Simulation summary

CmCoH4 (Cmcm) by r²SCAN -> separation of the two highest valence bands in the VBM spin channel 0.91 eV
SrGe₂O₅ (P1̄) by r2SCAN shifted to the HSE06 gap -> threshold energy for direct absorption of 1 per micrometer 4.80 eV, calculated energy difference ΔE (absorption onset minus band gap) 0.46 eV, threshold energy for direct absorption of 10 per micrometer 5.65 eV, direct absorption coefficient at 589 nm 0.00 per μm, photovoltaic efficiency limit of a 0.5 μm film from direct optical transitions 0.0 %